DFT results

Within r²SCAN + harmonic transition-state theory, a normal As–As bond in the vicinity of the In₀.₅Ga₀.₅As(001)/Al₂O₃ interface (In₀.₅Ga₀.₅As with As termination) (1.2 Å into the In0.5Ga0.5As from interface 1, the upper As-terminated (001) face of In0.5Ga0.5As against Al2O3, total charge +1, reaction: among the atoms of As-H-As, a step that breaks As-As and As-H and forms As-As, O-H and Al-O) (remark: one path at one site in one model; a more direct path may be much lower; more than one step, with one saddle converged; the products have a lower arrangement; only H's modes are counted; no tunnelling; not checked against measurements) is found to have a reverse H/D kinetic isotope effect at 125 °C of 4.4 and a reverse H/D kinetic isotope effect at 400 °C of 2.5.

Within r²SCAN + harmonic transition-state theory, an O vacancy near the interface of amorphous Al2O3 on amorphous In3GaZn2O8 (1.3 Å into the amorphous Al2O3 from interface 1, total charge +2, reaction: H in the O vacancy + H on a nearby anion → the vacancy + H2) (remark: one path at one site in one model; an end point may not be fully relaxed; may include a change elsewhere in the stack; only H's modes are counted, with one too many at the saddle; no tunnelling; not checked against measurements) is found to have a reverse H/D kinetic isotope effect at 125 °C of 1.6 and a reverse H/D kinetic isotope effect at 400 °C of 1.5.

an O vacancy near the interface of amorphous SiO2 on amorphous InGaZnO4 (model 2) (1.2 Å into the amorphous InGaZnO4 from interface 1, total charge +1, reaction: H in the O vacancy → the vacancy + H on a nearby anion) was studied in r²SCAN + harmonic transition-state theory (remark: one path at one site in one model; the products have a lower arrangement; only H's modes are counted; no tunnelling; not checked against measurements), where its reverse H/D kinetic isotope effect at 125 °C equals 5.1 and its reverse H/D kinetic isotope effect at 400 °C equals 2.7.

Within r²SCAN + harmonic transition-state theory, a Si dangling bond back-bonded to three Si atoms near the SiO₂/Si(001) interface (model 3) (0.8 Å into the Si from interface 2, total charge +1, reaction: Si-H + H in a bond of the channel → bare Si + H2) (remark: one path at one site in one model; the H2 is bound to the site; only H's modes are counted; no tunnelling; the same calculation in HSE06 missed its lab check) is found to have a reverse H/D kinetic isotope effect at 125 °C of 2.2 and a reverse H/D kinetic isotope effect at 400 °C of 2.0.

Within r²SCAN + harmonic transition-state theory, a near-interface Ge dangling bond with three O back-bonds at GeO₂/Ge(001) (3.7 Å into the amorphous GeO2 from interface 2, total charge 0, reaction: Ge-H + H2O → Ge-OH + H2) (remark: one path at one site in one model; the products have a lower arrangement; only H's modes are counted; no tunnelling; not checked against measurements) is found to have a reverse H/D kinetic isotope effect at 125 °C of 2.1 and a reverse H/D kinetic isotope effect at 400 °C of 2.0.

Within r²SCAN + harmonic transition-state theory, a regular Si-O bond near the interface of SiO2 on the polar faces of 4H-SiC (0.1 Å into the amorphous SiO2 from interface 1, the Si face, (0001), of 4H-SiC against SiO2, total charge 0, reaction: Si-O + H2 → Si-H + H-O) (remark: one path at one site in one model; only H's modes are counted; no tunnelling; not checked against measurements) is found to have a reverse H/D kinetic isotope effect at 125 °C of 4.0 and a reverse H/D kinetic isotope effect at 400 °C of 2.5.

a regular Ga-O bond near the interface of amorphous Al2O3 on β-Ga2O3(-201) (1.8 Å into the β-Ga2O3 from interface 1, total charge 0, reaction: Ga-O + H2 → Ga-H + H-O) was studied in r²SCAN + harmonic transition-state theory (remark: one path at one site in one model; an end point may not be fully relaxed; the products have a lower arrangement; only H's modes are counted; no tunnelling; not checked against measurements), where its reverse H/D kinetic isotope effect at 125 °C equals 2.0 and its reverse H/D kinetic isotope effect at 400 °C equals 1.6.

Within r²SCAN + harmonic transition-state theory, the oxygen vacancy near the interface between a HfO₂/SiO₂ stack and Si₀.₇₅Ge₀.₂₅(001) strained to the silicon lattice (2.6 Å into the amorphous SiO2 from interface 1, the upper (001) face of Si0.75Ge0.25 against SiO2, total charge 0, reaction: among the atoms of Si-Si + H2, a step that breaks H-H and forms Hf-O, Si-H and Si-H) (remark: one path at one site in one model; a more direct path may be much lower; only H's modes are counted; no tunnelling; not checked against measurements) is found to have a reverse H/D kinetic isotope effect at 125 °C of 2.5 and a reverse H/D kinetic isotope effect at 400 °C of 1.8.